DFT results

formula; space group; case; theory; remark; result; experimental value
FeB; Cmcm, no. 63; Co incorporated on the Fe sublattice, 1 out of 12; AM05; doubtful: it includes the strain energy of another functional's geometry; substitution energy 0.2 eV; -
Ni3B; P1, no. 1; Cu incorporated on the Ni sublattice (next to 3 B and 10 Ni), 1 out of 24; HSE06; -; mean density of states in a window of roughly ±0.4 eV centred on EF 0.442 states/eV per atom; -
Mg3BN3; P6_3/m, no. 176; neutral B on the N site, 28-atom supercell; HSE06; -; "mean outward relaxation of the nearest neighbours around the defect 0.131 Å; largest displacement of a host atom 0.185 Å"; -
Sb2S3; P2_1/c, no. 14; -; optPBE-vdW; -; theoretical direct band gap 1.876 eV; Sb2S3 (Pnma): smallest direct gap = 1.72 eV (single crystal, optical absorption)
Sc3RuRh2Ga3; P-62m, no. 189; (10-10) face, 18.9 Å thick film; r²SCAN; -; "⟨dNN⟩ 2.637 Å; slab thickness d between the centres of the outermost atoms 17.09 Å; minimum distance between any two atoms 2.579 Å"; -
NbSe5; -; Te incorporated on the Se sublattice (next to 1 Nb and 2 Se) in a sheet, 1 out of 30; HSEsol; -; mean density of states in a window of roughly ±0.4 eV centred on EF 0.189 states/eV per atom; -
Ti3Pt3Ge2Si; Imm2, no. 44; (100) face, 8.3 Å thick film; r²SCAN; -; "⟨dNN⟩ 2.492 Å; slab thickness d between the centres of the outermost atoms 6.402 Å; minimum distance between any two atoms 2.401 Å"; -
MgScPtAu; F-43m, no. 216; Cd incorporated on the Au sublattice, 1 out of 16; HSE06; -; mean density of states in a window of roughly ±0.4 eV centred on EF 0.407 states/eV per atom; -